Calculated properties

Within HISS, defect complex of C_O and H near the interface of amorphous HfO2 on amorphous In3GaZn2O8 (at a depth of 2.5 Å in amorphous In3GaZn2O8 from interface 1) (remark: one site in one model; one charge is only metastable; the glass itself may hold the carrier; the passivant doesn't stay bonded at the defect; includes a wider rearrangement of the stack; its depth differs with its charge; the same calculation in HSE06 missed its lab check) is found to have a transition level above valence band of amorphous In3GaZn2O8 (+5/+4) of 3.21 eV, a transition level above valence band of amorphous In3GaZn2O8 (+3/+2) of 3.91 eV and a transition level above valence band of amorphous In3GaZn2O8 (+3/-1) of 3.20 eV.